A neutral vacancy on the barium sublattice (V_Ba) in stillwellite-type BaBPO5 (Ba-rich) was studied in r²SCAN, where its formation energy equals 11.63 eV.